FeSbTe [P21/c] by r2SCAN+rVV10 → crystallographic density Dx 8.39 g/cm3, energy relative to the most stable decomposition products 65 meV per atom, atomization energy per atom 3.42 eV/atom [experimental value: density = 7.97 g/cm³ (arsenopyrite type, 298 K, X-ray density)]
Sc3Zr5Co4Si8 [Pmm2] by DFT-r2SCAN → crystallographic density Dx 5.51 g/cm3, energy relative to the most stable decomposition products 68 meV per atom, atomization energy per atom 5.65 eV/atom, D(EF) 0.60 per eV per atom
LaSnAsP [P4/nmm], ISPIN = 1 by DFT-r2SCAN → crystallographic density Dx 5.52 g/cm3, atomization energy per atom 4.22 eV/atom, D(EF) 0.168 per eV per atom
Cr(IO3)3 [P63] by DFT-r2SCAN → crystallographic density Dx 5.01 g/cm3, energy relative to the most stable decomposition products -26 meV per atom, atomization energy per atom 3.22 eV/atom
spinel Y2MgSe4 by r2SCAN+rVV10 → crystallographic density Dx 4.42 g/cm3, atomization energy per atom 5.02 eV/atom
NiAs-type PtSn [P63/mmc] by rev-vdW-DF2 → crystallographic density Dx 12.69 g/cm3, D(EF) 0.379 per eV per atom [experimental value: density = 13.18 g/cm³ (niggliite, nickeline group)]
Rb4BaS3 [Imm2], ISPIN = 1 by DFT-r2SCAN → crystallographic density Dx 2.83 g/cm3, atomization energy per atom 3.17 eV/atom
Rb2PtAs2 [Cmcm] by DFT-r2SCAN → crystallographic density Dx 5.54 g/cm3, atomization energy per atom 3.20 eV/atom
FeV2Se4 [Cmmm] by DFT-r2SCAN → crystallographic density Dx 5.56 g/cm3, energy relative to the most stable decomposition products 150 meV per atom, atomization energy per atom 4.13 eV/atom, D(EF) 0.42 per eV per atom
BaPt3CuAu [P-6m2] by DFT-r2SCAN → crystallographic density Dx 14.10 g/cm3, atomization energy per atom 4.94 eV/atom, D(EF) 0.54 per eV per atom
ScHfBr4F2 [Cmmm] by r2SCAN+rVV10 → crystallographic density Dx 4.90 g/cm3, energy relative to the most stable decomposition products 31 meV per atom, atomization energy per atom 4.81 eV/atom
KBaMo2O6 [F-43m] by r2SCAN+U → crystallographic density Dx 5.91 g/cm3, energy relative to the most stable decomposition products 6 meV per atom
BaFe2O4 [P21] by r2SCAN+U → crystallographic density Dx 4.57 g/cm3, energy relative to the most stable decomposition products 12 meV per atom [experimental value: BaFe2O4 (hexagonal, P63/mmc): density = 4.78 g/cm³ (298 K, X-ray)]
Sr2LaTaO6 [P21/c] by DFT-r2SCAN → crystallographic density Dx 6.52 g/cm3, energy relative to the most stable decomposition products 0 meV per atom, atomization energy per atom 6.62 eV/atom
Ba3Al4Ge2 [P-62m] by DFT-r2SCAN → crystallographic density Dx 4.15 g/cm3, atomization energy per atom 3.63 eV/atom, D(EF) 0.50 per eV per atom
KIr4As3 [P4/mmm], no spin by DFT-r2SCAN → crystallographic density Dx 11.18 g/cm3, atomization energy per atom 5.04 eV/atom, D(EF) 0.547 per eV per atom
Cr2NbWO8 [C2] by DFT-r2SCAN → crystallographic density Dx 6.58 g/cm3, atomization energy per atom 6.17 eV/atom
delta-WN by DFT-r2SCAN → crystallographic density Dx 16.13 g/cm3, atomization energy per atom 6.53 eV/atom, D(EF) 0.492 per eV per atom [experimental value: density = 15940 kg/m³ (hexagonal)]
Al2SiCN2 [P3m1] by DFT-r2SCAN → crystallographic density Dx 3.25 g/cm3, atomization energy per atom 5.99 eV/atom
CsSnI2Br [Pnma] by r2SCAN+rVV10 → crystallographic density Dx 4.51 g/cm3, energy relative to the most stable decomposition products 12 meV per atom, atomization energy per atom 2.88 eV/atom
BiCoSe2S [Pnma] by r2SCAN+rVV10 → crystallographic density Dx 7.26 g/cm3, atomization energy per atom 3.58 eV/atom
LiBeBN2 [Cccm] by DFT-r2SCAN → crystallographic density Dx 1.86 g/cm3, energy relative to the most stable decomposition products 78 meV per atom, atomization energy per atom 5.31 eV/atom
LaPtAlO [P4/nmm] by DFT-PBE → crystallographic density Dx 8.04 g/cm3, energy relative to the most stable decomposition products 80 meV per atom, atomization energy per atom 6.06 eV/atom, D(EF) 0.31 per eV per atom
Na6O(O2)2 [R3m] by DFT-r2SCAN → crystallographic density Dx 2.53 g/cm3, energy relative to the most stable decomposition products 60 meV per atom, atomization energy per atom 3.06 eV/atom
Ba2InO3F [P4/nmm] by DFT-r2SCAN → crystallographic density Dx 6.24 g/cm3, energy relative to the most stable decomposition products -20 meV per atom, atomization energy per atom 5.08 eV/atom
BaRu2O6 [F222] by r2SCAN+rVV10 → crystallographic density Dx 5.94 g/cm3, energy relative to the most stable decomposition products 52 meV per atom, atomization energy per atom 5.27 eV/atom
CsBi [P21/c] by r2SCAN+rVV10 → crystallographic density Dx 5.80 g/cm3, energy relative to the most stable decomposition products -41 meV per atom, atomization energy per atom 2.20 eV/atom
Cs4KLiFe2F12 [R-3m] by r2SCAN+U → crystallographic density Dx 4.25 g/cm3, energy relative to the most stable decomposition products -3 meV per atom
Pb(BF4)2 [P-3m1] by r2SCAN+rVV10 → crystallographic density Dx 4.32 g/cm3, energy relative to the most stable decomposition products 21 meV per atom, atomization energy per atom 5.06 eV/atom
CsSn2Cl5 [I4/mcm] by r2SCAN+rVV10 → crystallographic density Dx 3.79 g/cm3, energy relative to the most stable decomposition products -12 meV per atom, atomization energy per atom 3.33 eV/atom
BaMg5P4 [P21/m] by r2SCAN+rVV10 → crystallographic density Dx 2.85 g/cm3, atomization energy per atom 3.46 eV/atom
PbSiO4 [I41/amd] by DFT-r2SCAN → crystallographic density Dx 7.13 g/cm3, energy relative to the most stable decomposition products 131 meV per atom, atomization energy per atom 5.00 eV/atom